- isolated neutral Sr–Ag atom pair, lowest-lying state found, measured from the free-atom dissociation limit: scalar-relativistic r2SCAN (remark: not checked against measurements) V(r = 1.3 Å) 53.88 eV, V(r = 1.4 Å) 35.50 eV, V(r = 1.5 Å) 23.47 eV, V(r = 1.6 Å) 15.50 eV, V(r = 1.8 Å) 6.511 eV, V(r = 2 Å) 2.344 eV
- the reaction CCCHCHCC* → CHCHCC* + C2* on Mo(321): RPBE//rev-vdW-DF2 (remark: not checked against measurements) reaction energy at infinite separation of the adsorbed species -0.28 eV
- amorphous multicomponent oxide with In, Ga and Zn cations in a mole ratio of 1:1:2, O atom (bonded to 1 Ga and 2 Zn at 1.89 to 1.95 Å), pristine structure from quench run 4: HSE06 on r2SCAN geometries (remark: such values missed their lab check; a learned potential made the glass) C_Q (e²qQ/h) of ¹⁷O 5.06 MHz
- TiO2:Ca,H (rutile, 1 Ca_Ti + 2 H_i in 16 f.u.), stress-free P1 cell, most stable atomic arrangement found, axes from the ideal rutile unit cell (a ≤ b): LDA (remark: not checked against measurements; the rutile cell can't hold a distortion that may lower it; undoped rutile TiO2 comes out much too soft; includes local shifts around the defects) average polar shift of Ti in the a direction 0.001 Å, mean polar off-centring of titanium along the b axis 0.021 Å, mean polar off-centring of titanium along the c axis 0.000 Å, point-charge polarization with formal ionic charges 4.4 μC cm⁻²
- bare W(110), reaction Mo(NtBu)2(NMe2)2 → Mo(NtBu)2(NMe2)* + NMe2* (Mo(NtBu)2(NMe2)2 = bis(tert-butylimido)bis(dimethylamido)molybdenum), 1.48 nm² cell: r2SCAN+rVV10 (remark: not checked against measurements) ΔE, separated reactants → adsorbed products -6.08 eV
- hydroxylated monoclinic HfO2(-111) surface (2.3 terminal OH/nm², 2.3 bridging OH/nm²), surface Hf atom (bonded to 6 O, and to C of the adsorbate; 1.5 Å below the adsorbate-free surface's top heavy atom; one of 2 alike) beside intact adsorbed MgCp2, adsorbed at an areal density of 0.76/nm²: PBEsol ΔSCF on r2SCAN+rVV10 geometries (remark: its lab check passed, but had no case like this; partly dissociated, with a bond stretched by over 18%; less sure for a transition metal in a compound) Hf 4f7/2 chemical shift referenced to the substrate's own Hf 4f7/2 line 0.02 eV
- low-density a-InGaZnO4 model with ρ = 4.75 g·cm⁻³, O atom (bonded to 1 In, 1 Ga and 1 Zn at 1.82 to 2.03 Å), pristine structure from quench run 7: LAK on r2SCAN geometries (remark: such values missed their lab check; a learned potential made the glass) C_Q (e²qQ/h) of ¹⁷O 5.79 MHz
- C atom occupying the B lattice site of a freestanding h-BN single layer: HSE06 (remark: a lower bound, as the guest's own compounds aren't counted; not checked against measurements) E_f(q=0) under B-rich conditions with graphite as the C reference 4.44 eV, E_f(q=0) under N-rich conditions with graphite as the C reference 1.77 eV
- an O dangling bond (backed by one Si) near the interface of SiO2 on Si0.75Ge0.25(001) strained to Si, 5.4 Å into the amorphous SiO2 from interface 1: HSE06 (remark: one site in one model; shallow levels aren't counted) defect charge q stable over the whole Si0.75Ge0.25 bandgap -1 e
- aqueous GeH(GeH3)F–H + F⁻ reaction (Ge–H scission, cluster model of germanium), 3 extra explicit H2O, [etchant] = 1 M, associative pathway: ωB97M-V/C-PCM//B3LYP-D4 (remark: this method missed its lab check; the change with temperature is unreliable; a lower path may exist; ωB97M-V's barriers for Ge and SiGe are far above those from measured etch rates) log₁₀(k_TST/s⁻¹) per bond (80 °C, [etchant] = 1 M) -12.6
- amorphous Al2O3 with 7.2 OH per nm², reaction C4H12NOSi* + H2O → C4H13NOSi + OH* at a full inhibitor layer of bis(dimethylamino)dimethylsilane (bound by SiMe2(NMe2)2 + H* → SiC4H12N* + C2H7N; 1.8 per nm²), 1.11 nm² cell, gas at 10 Pa: transition-state theory on optB88-vdW//r2SCAN+rVV10 (remark: r2SCAN+rVV10 missed its lab check on layers' densities and losses; one patch of a glass that a learned potential made; the slab has a lower form) Arrhenius Ea of the reaction from the adsorbed state at 250 °C 1.10 eV, log k (base 10, k in s⁻¹) for the surface reaction from the adsorbed state at 250 °C 2.3, log10 of the backward rate constant (s⁻¹) at 250 °C 13.0, log10 of the reactive uptake coefficient at 250 °C -8.5
- ordered Hf0.5Zr0.5O2 (#4), point defect W_Zr, alloy with an ordered atomic arrangement: r2SCAN with HSE06 band edges highest stable charge state 2 e
- clean ruthenium (10-10) surface, reaction H2 → H* + H*, 10 Pa gas pressure, 0.92 nm² cell: transition-state theory on rev-vdW-DF2//r2SCAN+rVV10 (remark: r2SCAN+rVV10 missed its lab check on barriers; its electronic state is in doubt; no saddle was found; r2SCAN+rVV10's magnetism here may be an artefact) log10 of the reactive uptake coefficient at 250 °C 0.0
- C on O's site in a stack of amorphous HfO2 between TaN(001) electrodes with 4.8 more O per nm², site coordinated to 2 Hf and 1 Ta, 2.0 Å from the electrode's surface plane at interface 1, 8.0×10¹³ cm⁻²: PBEsol (remark: one site in one model; not checked against measurements) defect formation energy (DFE) at the electrode's EF, w.r.t. C(graphite) and molecular O2 5.60 eV
- gas-phase ion-pair process e⁻ + ScI2(OH) → ScI2⁺ + OH⁻ + e⁻: r2SCAN-D4//ωB97X-D3(BJ) (remark: not checked against measurements) 0 K thermochemical limit for the reaction 10.64 eV
- amorphous Al2SiO5, reaction Al-O + H2O → Al-OH + H-O of one molecule with one Al-O bond, at one 1.87 Å bond picked as typical, with the attacked Al bonded to 5 O, and the leaving O to 4 Al at angles of 84°, 123° and 138° to the bond: rev-vdW-DF2 on r2SCAN+rVV10 geometries (remark: not checked against measurements; a learned potential made the glass; other bonds change too; the search is unsure in glasses with a metal) encounter complex energy relative to the infinitely separated molecule and glass -0.26 eV
- Rh deposition via RhF6(g) + 3/4 Si2H6(g) → Rh(s) + 3/2 SiF4(g) + 9/4 H2(g): rev-vdW-DF2 (remark: this method missed its lab check, putting depositions too far uphill) electronic energy change of the reaction, ΔE -15.10 eV, ΔG_rxn (200 °C, each gas at 1 bar) -16.14 eV, ΔG_rxn (300 °C, each gas at 1 bar) -16.34 eV, ΔG_rxn (400 °C, each gas at 1 bar) -16.54 eV
- SiHI3/TaSi2(10-12) (Si-terminated): RPBE//rev-vdW-DF2 (remark: the same calculation in rev-vdW-DF2 missed its lab check) adsorption energy ΔE_ads (exothermic negative) 0.35 eV, formation energy relative to HI(g), SiH4(g) and H2(g) -1.46 eV
- vacant O site with NH introduced, located close to where amorphous SiO2 meets amorphous InGaZnO4 in model 2, at a depth of 0.5 Å in amorphous InGaZnO4 from interface 1: r2SCAN (remark: one site in one model; includes a wider rearrangement of the stack; not checked against measurements) binding energy of NH at the defect relative to a free NH radical (positive if bound), same charge +1 before and after 4.43 eV, binding energy of NH at the defect relative to a free NH radical (positive if bound), same charge 0 before and after 5.82 eV
- CH3NCH2 adsorbed on N-terminated ε-TaN(10-11): rev-vdW-DF2 smallest bond length between C of the adsorbate and Ta of the surface 2.26 Å, smallest bond length between N of the adsorbate and Ta of the surface 2.14 Å, d_max(C-H) within the adsorbate 1.11 Å, d_max(C-N) within the adsorbate 1.47 Å
- the gas-phase dissociation In(OiPr)2 → In(OiPr) + OiPr: PBE0-D3(BJ)//ωB97X-D3(BJ) (remark: not checked against measurements) BDE at 0 K 1.21 eV
- Si2Ti (#70), C54 phase, b < a < c: r2SCAN Bader charge of Ti (on the site beside 10 Si) 1.22 e, Bader charge of Si (on the site beside 5 Si and 5 Ti) -0.61 e
- (0001)-oriented α-quartz (SiO2) with 9.7 × 10¹⁴ geminal surface hydroxyls per cm², etch step (*O)2SiF2 + CF2(g) → (*O)SiF2-CF2-*O (CF2 inserting into the Si-O back bond), in-plane cell area of 1.44 nm²: r2SCAN+rVV10 newly formed Si–C bond distance in the product state 1.88 Å, newly formed O–C bond distance in the product state 1.38 Å
- Ca2Ni3Ge2 (Pmma), r2SCAN structure, axes b < c < a: HSE06 + Boltzmann transport with a constant mean free path (remark: the same calculation in r2SCAN missed its lab check; so anisotropic that a polycrystal's value can lie far from the mean) ordinary Hall effect (OHE) coefficient in a weak a-axis magnetic field at 295 K (negative for electrons) -6.08 ×10⁻¹⁰ m³/C, ordinary Hall effect (OHE) coefficient in a weak b-axis magnetic field at 295 K (negative for electrons) 4.99 ×10⁻¹⁰ m³/C, low-field ordinary Hall coefficient RH at 295 K for B ∥ c 2.87 ×10⁻¹⁰ m³/C, directional mean of the ordinary Hall coefficient for ωcτ ≪ 1 at 295 K (RH < 0 for electrons) 0.591 ×10⁻¹⁰ m³/C